DFT results

- lead titanate (Imma): PBE formation energy per atom -2.30 eV/atom [measured: PbTiO3 (macedonite, P4mm): formation enthalpy -1198.7 kJ/mol (298.15 K)]
- VTiI6 (P-31m): PBE+D3(BJ) formation energy per atom -0.96 eV/atom
- Sc3InN4 (C2/m), C2/m order with 38% unlike pairs: r²SCAN formation energy per atom -1.62 eV/atom
- Cd2Hg2O3Se (P4/mmm): PBEsol formation energy per atom -0.44 eV/atom